DFT results

Y₃Fe₈Ni (#166), neutral yttrium monovacancy (VY) (20-fold site), 36-atom cell, from the pure elements
functional: r²SCAN
defect formation energy: 3.83 eV

Cu₄Ga₃AlO₈ (#10), lead dopant on a copper site (PbCu) (site 1 of 2), 1 in 8
functional: HSE06
remark: doubtful: it includes the strain energy of another functional's geometry
substitution energy: 1.95 eV

SrCa₂As₂P (#38)
functional: BEEF-vdW
remark: doubtful: it includes the strain energy of another functional's geometry
energy of mixing from Ca3As2P and Sr3As2P in the P-62m structure: 10.96 meV/atom

β-KP2SbSe6 (P21)
functional: PBE0
computed widest gap near the Fermi level: 3.305 eV
computed gap between filled and empty levels: 3.305 eV